Simulation summary

Crystal  Space group  Case  Method  Result
C1 Mo2 Ta1  P63/mmc  -  optB88-vdW  density of states N(E) averaged over approximately EF ± 0.2 eV 0.769 states/eV per atom
Au2 B1  Pnnm  cell parameters taken from Pt2B  HSE  density of states N(E) averaged over approximately EF ± 0.2 eV 0.378 states/eV per atom
Al1 V2  Cmcm  3 GPa  GGA-PBEsol  density of states N(E) averaged over approximately EF ± 0.2 eV 0.881 states/eV per atom
WRu3Al2  P4/mmm  -  optB88-vdW  density of states N(E) averaged over approximately EF ± 0.2 eV 0.585 states/eV per atom; G_VRH 101.1 GPa; modulus of elasticity (Hill average) 264.8 GPa; C11 329.6 GPa; C12 161.9 GPa; C13 189.2 GPa
Al1 Ta2 Zn1  Amm2  biaxially strained by +3% in the (001) plane  LDA (VWN)  density of states N(E) averaged over approximately EF ± 0.2 eV 0.502 states/eV per atom; ⟨vF⟩ 3.687 10⁵ m/s
Ga1 Ti1 W2  P4/mmm  -  r2SCAN-L  density of states N(E) averaged over approximately EF ± 0.2 eV 0.513 states/eV per atom; ⟨vF⟩ 4.858 10⁵ m/s
Ba1 Ca2 Zn2  Cmmm  -  GGA-PBEsol  density of states N(E) averaged over approximately EF ± 0.2 eV 0.976 states/eV per atom
Ba2 O6 Sn1 Ta1  P4/mmm  16 GPa  rSCAN  density of states N(E) averaged over approximately EF ± 0.2 eV 0.305 states/eV per atom
C1 Ge3  P3m1  under biaxial strain of -2.4% in the (10-10) plane, other dimensions fixed  r2SCAN+rVV10  density of states N(E) averaged over approximately EF ± 0.2 eV 0.153 states/eV per atom; ⟨vF⟩ 4.200 10⁵ m/s; strain energy per atom 17.82 meV per atom; mean in-plane stress σ∥ (positive = tensile) -7.237 GPa
Al1 Ir2 Ti1  Fm-3m  -  r²SCAN  density of states N(E) averaged over approximately EF ± 0.2 eV 1.180 states/eV per atom; ⟨vF⟩ 2.096 10⁵ m/s
Ir2MgGa  Fm-3m  -  rSCAN  density of states N(E) averaged over approximately EF ± 0.2 eV 0.245 states/eV per atom; ⟨vF⟩ 10.30 10⁵ m/s
Hf1 Mg1 Rh4 Zn2  P4/mmm  -  GAM  density of states N(E) averaged over approximately EF ± 0.2 eV 0.397 states/eV per atom